compound	space group	method	result
AlPdLa$_{3}$S$_{7}$	#173	r2SCAN meta-GGA	largest atomic moment 0.64 μB; magnetisation 0.00 T; lead of parallel spins over the best other order -48 meV per magnetic atom
SnNi$_{4}$MnMg$_{2}$	#139	r2SCAN meta-GGA	largest atomic moment 3.89 μB; magnetisation 0.57 T; size of the spin polarisation at Fermi level 40 %; lead of parallel spins over the best other order 21.7 meV per magnetic atom